DFT results

Within DFT-PBEsol, the (021) surface of YRhO3 (space group Pnma) is found to have a surface formation energy of 1.83 J m⁻². Within DFT-r2SCAN, MnPd8Te2 (space group C2/m) is found to have a shear modulus of elasticity of 23 GPa and a modulus of elasticity in tension of 65 GPa. Within DFT-r2SCAN, an Al interstitial defect (Al_i) in Zn3Zr3N (space group Fd-3m) (remark: with one Zn atom pushed out of its site) is found to have an insertion voltage for a single Al atom of -0.67 V and a ΔV_rel(Al_i) of 22.8 Å^3. Within DFT-r2SCAN, Rh3V (space group Pm-3m) is found to have a heat of formation of -0.41 eV/atom.